Formula & Case & Theory & Remark & hop length d over the migration barrier [Å] & max. net displacement of a matrix atom in the diffusion jump [Å] & Saddle-point energy of that single hop relative to its higher-energy endpoint (lower-precision settings) [eV] & Energy barrier for that single jump from its lower-energy side at coarser settings [eV] \\
\hline
TiSi$_{2}$O$_{6}$ with an amorphous structure & one He atom, at one cell's bottleneck, in a ring of 3 Ti, 4 Si and 7 O atoms, centred 2.07 Å from the nearest atom of the undisturbed glass, closest contact He to O 2.25 Å & r2SCAN+rVV10 & a learned potential made the glass & 4.4 & 0.0 & 0.28 & 0.29 \\
amorphous Y2Si2O7 & one He atom, at one cell's bottleneck, in a ring of 2 Y, 2 Si and 4 O atoms, centred 1.42 Å from the nearest atom of the undisturbed glass, closest contact He to O 2.04 Å & r2SCAN+rVV10 & a learned potential made the glass; bonds of the glass change & 4.0 & 0.8 & 0.81 & 1.01 \\
amorphous GeSe2 & one NH3 molecule, at one cell's bottleneck, centred 2.15 Å from the nearest atom of the undisturbed glass, closest contact H to Se 2.62 Å & r2SCAN+rVV10 & a learned potential made the glass; one of the path's saddles is unconfirmed, so the barrier may be too low; a lower path may be missing & 3.6 & 1.1 & 0.19 & 0.70 \\